r²SCAN run on AgSe (I4/m, #87), -2.4% [001] uniaxial strain finished: average transverse strain = 0.935 %
HSE run on Föppl-structure LiO, +0.75% [1-100] uniaxial strain finished: average transverse strain = -0.149 %